At the r2SCAN level, Sc7U2S10 in Pm (metal: Li, role: anode) shows a V$_{avg}$ (vs. Li, lower cutoff 0.05 V) of 0.27 V, a specific capacity Q for Li at potentials ≥ 0.05 V of 482 mAh/g and a ΔV/V (Li half-cell, discharged to 0.05 V) of 83 %.